DFT results

| Compound | Space group | Case | Functional | Remark | Average phonon-defect relaxation rate 1/τ at 1.5 THz, mass mismatch only [ns⁻¹] |
|---|---|---|---|---|---|
| ZnInGaO₄ | R3m | Fe dopant on a Ga site, modeled as ordered, net defect charge +1 e, 2S = 4, defects at 1 × 10²⁶ m⁻³, scattering by free carriers omitted | HSE06 (partly with r²SCAN force constants) + T-matrix and Boltzmann transport | the same calculation in r2SCAN missed its lab check on dopants that give free carriers; leaves out scattering by the defect's spin or reorientation; the change in the bonds probably reaches beyond the atoms calculated; the real, disordered material conducts heat much less well | 0.020 |